{"compound": "rhombohedral ordered Mg0.5Zn0.5SiO3", "space_group": "R3, rhombohedral", "method": "SevenNet-0 (machine-learned potential)", "transverse speed of sound in a polycrystal [km/s]": 4.478, "elastic Debye temperature [K]": 709.9}
{"compound": "orthorhombic NiCo2Fe3(100) slab", "space_group": "Cmmm, orthorhombic", "system": "7.6 Å film", "method": "MEAM (force field)", "surface energy [J/m2]": 2.2}
{"compound": "zinc-blende InN(110) slab", "system": "3.6 Å film", "method": "DFT (PBE)", "ionization energy [eV]": 5.4}
{"compound": "monoclinic VHfO4", "space_group": "Pc, monoclinic", "method": "HSEsol", "largest spin moment on one atom [μB]": 0.996}
{"compound": "rhombohedral ordered GeS1.5Se0.5", "space_group": "R-3m, rhombohedral", "method": "PET-OMAD-S (machine-learned potential)", "energy of formation [eV/atom]": -0.3}
{"compound": "monoclinic WNbTe4", "space_group": "Cm, monoclinic", "method": "rVV10", "density of states within about 0.2 eV of the Fermi level [states/eV per atom]": 0.556}
{"compound": "TaWN2", "space_group": "Pmm2", "system": "Ru substituting for Ta (site 2 of 2), 1 in 6", "method": "r²SCAN+SOC", "remark": "doubtful: it includes the strain energy of another functional's geometry", "substitution energy [eV]": 2.8}
{"compound": "orthorhombic NiPtSi2", "space_group": "Pmc21, orthorhombic", "system": "Cu substituting for Ni (next to 2 Ni, 2 Pt and 6 Si), 12.5% Cu", "method": "DFT (PBE)", "density of states within about 0.4 eV of the Fermi level [states/eV per atom]": 0.306}
{"compound": "hexagonal Nb5C2N3", "space_group": "P-6m2, hexagonal", "system": "B substituting for C, 1 in 8", "method": "DFT (r2SCAN)", "density of states within about 0.4 eV of the Fermi level [states/eV per atom]": 0.442}
{"compound": "FeB-type HfSi", "space_group": "Pnma", "system": "(100) surface, 13.8 Å film", "method": "MACE-MPA-0 (machine-learned potential)", "surface energy [J/m2]": 2.3}
{"compound": "monoclinic AlAuC2N4", "space_group": "C2/m, monoclinic", "system": "neutral Al self-interstitial, 24-atom cell", "method": "DFT (LDA)", "remark": "doubtful", "net spin moment of the cell [μB]": 0.004, "largest spin moment on one atom [μB]": 0.001}
{"compound": "InGa3Se4", "space_group": "P3m1", "system": "P substituting for Se (site 4 of 4), 1 in 16", "method": "rev-vdW-DF2", "remark": "doubtful: the moment doesn't fit the electron count, so bands are partly filled on this k-mesh", "net spin moment of the cell [μB]": 0.553, "largest spin moment on one atom [μB]": 0.046}
{"compound": "trigonal Sn2CuAu(11-20) slab", "space_group": "P-3m1, trigonal", "system": "8.6 Å film", "method": "PET-MAD-S 1.6 (machine-learned potential)", "surface energy [J/m2]": 0.9}
{"compound": "ScSbSe2Te", "space_group": "R3m", "system": "sheet, 1 layer", "method": "DFT (r2SCAN)", "remark": "doubtful: it includes the strain energy of another functional's geometry", "energy of formation [eV/atom]": -1.0}
{"compound": "orthorhombic SnHfGeSiO8", "space_group": "Imm2, orthorhombic", "method": "DFT (PBEsol)", "volume [Å³/atom]": 10}
{"compound": "monoclinic Ni5Pd2", "space_group": "C2/m, monoclinic", "method": "PET-OMat-S (machine-learned potential)", "remark": "without LO-TO splitting", "top optical phonon [cm-1]": 247}